First-principles data

formula, symmetry, case, theory, result
orthorhombic ordered Ge0.125Si0.875, "Cmm2, no. 35", -, GGA-PBE, atomic volume 22.1 Å³ per atom
(110) tetragonal Ti-Pd-Zn compound Ti2PdZn surface, "P4/mmm, no. 123", 6.8 Å film, GGA-PBEsol, DOS near EF (about ±0.2 eV) 1.617 states/eV per atom